{"formula": "Cr3Si-type Nb₃Al", "observed": "a = 5.187 Å (A15, pressed powder fired in helium)", "xc": "SCAN", "lattice constant a [Å]": 5.173}